the reaction cyclo[CH2CH2CHCHCH]* → CpH* + H* on Mo(111) / rev-vdW-DF2 / C-H distance in the transition state (breaking bond) 1.55 Å / magnitude of the transition state's imaginary frequency (rigid slab) 905 cm-1 / net Bader charge on the adsorbate in the transition state -1.04 e / zero-point correction to the forward barrier -0.11 eV
H-precovered 4H-SiC(0001) surface with bilayer steps, bare only where the reaction needs open sites, reaction B(CH3)3(g) → B(CH3)2* + CH3* (dissociative adsorption; B(CH3)2 goes to the C atom and CH3 to the Si atom) at an atom of a step's edge and a top atom bonded to it (bare C and bare Si), lateral cell area of 2.62 nm² / RPBE//r²SCAN+rVV10 (remark: r2SCAN+rVV10 missed its lab check on barriers) / activation barrier (from the adsorbed state) 0.35 eV / transition-state energy (relative to the separated reactants) 0.63 eV / reverse barrier 1.76 eV / overall barrier (largest rise from any state to a later one) 0.63 eV
the gas-phase dissociative electron attachment e⁻ + GaMe(OH2) → Ga(OH2)⁻ (as loosely held pieces) + CH3 / r²SCAN-D4//ωB97X-D3(BJ) (remark: not checked against measurements) / thermochemical threshold energy at 0 K 1.91 eV
amorphous InGaZnO4 of low density (5.24 g/cm³), O atom (of a hydroxyl; neighbours In at 2.14 Å (which has 6 O), In at 2.17 Å (5 O); H at 0.967 Å; 0.97 Å from the defect) at interstitial H (charge +1; as a hydroxyl; nearest metals In at 2.6 Å, In at 2.7 Å, Ga at 3.0 Å, Ga at 3.1 Å and Zn at 3.1 Å), 1 eV broadening, energy scale calibrated to ZnO's measured peak / r²SCAN with a full core hole (remark: such values missed their lab check; a learned potential made the glass) / onset of the O K-edge absorption (where the cross-section reaches 0.25 Mb) 532.96 eV / centroid of the O K-edge absorption (over 528 to 548 eV) 539.04 eV / peak energy of the O K-edge absorption (1st of 3 peaks) 534.8 eV / peak energy of the O K-edge absorption (2nd of 3 peaks) 538.6 eV / peak energy of the O K-edge absorption (3rd of 3 peaks) 547.3 eV
LiPdH (P4/mmm), r2SCAN structure / r²SCAN + Boltzmann transport with a constant mean free path (remark: not checked against measurements) / transverse orbital magnetoresistance Δρ/ρ (averaged over three axes, with field times mean free path at 100 T nm) 0.18 % / transverse orbital magnetoresistance Δρ/ρ (averaged over three axes, with field times mean free path at 1000 T nm) 9.3 % / longitudinal orbital magnetoresistance Δρ/ρ (averaged over three axes, with field times mean free path at 100 T nm) 0.014 % / longitudinal orbital magnetoresistance Δρ/ρ (averaged over three axes, with field times mean free path at 1000 T nm) 0.79 %
(0001) surface of β-Si3N4 bearing 6.0 NH2 and 6.0 NH per square nanometer, band of the rock of CH3 bonded to Si (mixed with the antisymmetric Si-C stretch of CH3 bonded to Si; the 2nd highest in wavenumber of 3 such; 2 modes per cell) at the reacting site after the step N-H* + SiMe2(NMe2)2 → N-SiMe2(NMe2)* + HNMe2, A_cell = 1.5 nm² / r²SCAN+rVV10 (remark: not checked against measurements; the product may have lower forms) / infrared intensity (per cell, field normal to the surface) 9.3 km/mol
dissociation of gas-phase AsH2I⁺ into AsH2⁺ and I / ωB97M-V//ωB97X-D3(BJ) (remark: not checked against measurements; the ion may have a lower form) / dissociation energy at 0 K 1.94 eV
freestanding (100)-oriented tetragonal HfO2 (P42/nmc) thin film with a thickness of 8 cation layers, clean (1×2) slab, indexed to a 3.6 Å × 3.6 Å × 5.2 Å cell / one-shot HSE06 on r²SCAN+rVV10 orbitals and geometries (remark: not checked against measurements; it may have no barrier to the lower form; only metastable) / surface energy (mean of both faces) 1.5 J/m2 / energy relative to the bulk monoclinic (P21/c) phase 592.2 meV per cation